Simulation summary

Compound	Symmetry	Theory	Result
rhombohedral ZrOSe	R-3m, No. 166	PET-MAD, harmonic, on a structure that the potential relaxed and DFT didn't	lowest Γ-point optical phonon frequency from a machine-learned potential (negative if imaginary) 87 1/cm; highest Γ-point phonon frequency without LO-TO splitting (machine-learning potential) 496 1/cm; minimum phonon frequency over cell-doubling q-points with a machine-learned interatomic potential (negative values denote imaginary frequencies) 14 1/cm; largest imaginary phonon frequency from a machine-learning potential (given as negative, 0 if none) 0 1/cm; highest phonon frequency from a machine-learned interatomic potential 541 1/cm; first moment of the normalised phonon DOS from a machine-learned potential 250 1/cm
monoclinic Si2Se3	C2/m, No. 12	PET-MAD, harmonic, on a structure that the potential relaxed and DFT didn't	lowest Γ-point optical phonon frequency from a machine-learned potential (negative if imaginary) 40 1/cm; highest Γ-point phonon frequency without LO-TO splitting (machine-learning potential) 519 1/cm; minimum phonon frequency over cell-doubling q-points with a machine-learned interatomic potential (negative values denote imaginary frequencies) 17 1/cm; largest imaginary phonon frequency from a machine-learning potential (given as negative, 0 if none) 0 1/cm; highest phonon frequency from a machine-learned interatomic potential 519 1/cm; first moment of the normalised phonon DOS from a machine-learned potential 224 1/cm
monoclinic YNiCoO4 (yttrium nickel cobalt oxide)	P21/m, No. 11	PET-OMat, harmonic, on a structure that the potential relaxed and DFT didn't	lowest Γ-point optical phonon frequency from a machine-learned potential (negative if imaginary) 19 1/cm; highest Γ-point phonon frequency without LO-TO splitting (machine-learning potential) 639 1/cm; minimum phonon frequency over cell-doubling q-points with a machine-learned interatomic potential (negative values denote imaginary frequencies) 10 1/cm; largest imaginary phonon frequency from a machine-learning potential (given as negative, 0 if none) 0 1/cm; highest phonon frequency from a machine-learned interatomic potential 646 1/cm; first moment of the normalised phonon DOS from a machine-learned potential 348 1/cm
monoclinic Sr2La2O5 (strontium lanthanum oxide)	P21/m, No. 11	PET-MAD, harmonic, on a structure that the potential relaxed and DFT didn't	lowest Γ-point optical phonon frequency from a machine-learned potential (negative if imaginary) 13 1/cm; highest Γ-point phonon frequency without LO-TO splitting (machine-learning potential) 544 1/cm; minimum phonon frequency over cell-doubling q-points with a machine-learned interatomic potential (negative values denote imaginary frequencies) 7 1/cm; highest phonon frequency from a machine-learned interatomic potential 545 1/cm
monoclinic In4B (indium boride)	P2/m, No. 10	PET-MAD, harmonic, on a structure that the potential relaxed and DFT didn't	lowest Γ-point optical phonon frequency from a machine-learned potential (negative if imaginary) 4 1/cm; highest Γ-point phonon frequency without LO-TO splitting (machine-learning potential) 1113 1/cm; minimum phonon frequency over cell-doubling q-points with a machine-learned interatomic potential (negative values denote imaginary frequencies) -14 1/cm; largest imaginary phonon frequency from a machine-learning potential (given as negative, 0 if none) -14 1/cm; highest phonon frequency from a machine-learned interatomic potential 1131 1/cm
Li6TiSi	P4/nmm	PET-MAD, harmonic, on a structure that the potential relaxed and DFT didn't	lowest Γ-point optical phonon frequency from a machine-learned potential (negative if imaginary) 43 1/cm; highest Γ-point phonon frequency without LO-TO splitting (machine-learning potential) 458 1/cm; minimum phonon frequency over cell-doubling q-points with a machine-learned interatomic potential (negative values denote imaginary frequencies) 15 1/cm; largest imaginary phonon frequency from a machine-learning potential (given as negative, 0 if none) 0 1/cm; highest phonon frequency from a machine-learned interatomic potential 490 1/cm; first moment of the normalised phonon DOS from a machine-learned potential 248 1/cm
monoclinic Al2Ge3N4	P21, No. 4	PET-MAD, harmonic, on a structure that the potential relaxed and DFT didn't	lowest Γ-point optical phonon frequency from a machine-learned potential (negative if imaginary) 42 1/cm; highest Γ-point phonon frequency without LO-TO splitting (machine-learning potential) 845 1/cm; minimum phonon frequency over cell-doubling q-points with a machine-learned interatomic potential (negative values denote imaginary frequencies) 22 1/cm; largest imaginary phonon frequency from a machine-learning potential (given as negative, 0 if none) 0 1/cm; highest phonon frequency from a machine-learned interatomic potential 851 1/cm; first moment of the normalised phonon DOS from a machine-learned potential 432 1/cm
tetragonal Nd2Pd3Sb4 (neodymium palladium antimonide)	P4mm, No. 99	PET-OMat, harmonic, on a structure that the potential relaxed and DFT didn't	lowest Γ-point optical phonon frequency from a machine-learned potential (negative if imaginary) 24 1/cm; highest Γ-point phonon frequency without LO-TO splitting (machine-learning potential) 207 1/cm; minimum phonon frequency over cell-doubling q-points with a machine-learned interatomic potential (negative values denote imaginary frequencies) -31 1/cm; largest imaginary phonon frequency from a machine-learning potential (given as negative, 0 if none) -31 1/cm; highest phonon frequency from a machine-learned interatomic potential 213 1/cm